Calculated properties

Calculations on Ga$_{2}$BP$_{3}$ (space group Cc) with LDA yield a unit-cell edge length a of 6.212 Å, a unit cell dimension b of 10.85 Å and a c-axis length of 6.154 Å.
With HSE06@PBE, we obtain for the (010) surface plane of Ga$_{2}$Al$_{3}$P$_{2}$As$_{3}$ (space group Cm) (7.9 Å film) an ionization energy of 5.8 eV.
Calculations on Li substituting for Na (9-fold site) in Na6S5O (space group P3) (1 in 18) with HSE06@PBE yield a computed largest eigenvalue gap in the neighborhood of the Fermi level of 2.272 eV and a computed energy gap between occupied and unoccupied states of 2.272 eV.
With r²SCAN, we obtain for the (100) surface plane of BaSrTiO$_{4}$ (space group I4mm) (9.8 Å film) an ionization energy of 3.9 eV.
Calculations on NaLi$_{2}$Cu$_{3}$Cl$_{6}$ (space group P31m) with r²SCAN yield a CBM effective mass of 0.37 m0.
With r²SCAN, we obtain for the (010) surface plane of TaW$_{2}$Mo (space group Cmm2) (9.0 Å film) a WF of 4.8 eV.
Calculations on the (010) surface plane of V$_{2}$HfTa$_{2}$C$_{5}$ (space group Immm) (6.6 Å film) with PBE (remark: doubtful: it includes the strain energy of another functional's geometry) yield a surface energy γ of 1.4 J/m².
With PBEsol, we obtain for the (010) surface plane of iridarsenite (iridium diarsenide) (6.1 Å film) an electron affinity (EA) of 4.6 eV.
With PBEsol, we obtain for the (110) surface plane of ZrPtSi (space group F$\bar{4}$3m) (6.4 Å film) an average nearest-neighbor distance of 2.528 Å, a distance between the top and bottom atomic planes of the slab of 4.430 Å and a shortest interatomic distance d$_{min}$ of 2.447 Å.
With r²SCAN, we obtain for a neutral vacancy on the Ga sublattice (V$_{Ga}$) (site 3 of 3) in ScGa$_{3}$Al$_{2}$N$_{6}$ (space group Cm) (36-atom cell) an average outward displacement of the defect's nearest neighbors of 0.180 Å and a largest atomic shift in the host crystal of 0.249 Å.
Calculations on Cd2PI (space group P3m1) with PBEsol (remark: without LO-TO splitting) yield a highest-frequency Γ mode without LO–TO splitting of 300 cm⁻¹.
With HSE06@PBE, we obtain for the (11$\bar{2}$0) surface plane of SrPbTe$_{2}$ (space group R$\bar{3}$m) (7.1 Å film) an electron affinity (EA) of 3.3 eV.
With PET-OMAD-S (machine-learned potential), we obtain for the (0001) surface of CaMg2Sb2 (space group P-3m1) (22.4 Å film) a surface energy γ of 0.6 J/m².
With r²SCAN, we obtain for neutral Hf on the Ti site (Hf$_{Ti}$) in HfTi$_{2}$Si$_{3}$C$_{6}$ (space group P31m) (36-atom cell, from the pure elements) a formation energy E$_{f}$ of 0.4 eV.
With PBE, we obtain for Al5AsSb4 (space group R3m) a CBM effective mass of 0.12 m0.
With PBE, we obtain for As substituting for Si (site 3 of 3) in ZrTi3Si4 (space group Cmc21) (1 in 16) a substitution energy E$_{sub}$ of 0.4 eV.